compound; space group; case; method; electronic density of states near the Fermi level (within about 0.4 eV) [states/eV per atom]; spin polarisation near the Fermi level [%]; net spin magnetic moment per cell [Bohr magnetons]; maximum atom-resolved spin moment [Bohr magnetons]
Ca2Cu4AlGe3; C222; substitutional cobalt impurity at the copper site (site 2 of 3), on 1 of 12 sublattice sites; r2SCAN; 0.390; -2.57; 1.476; 1.400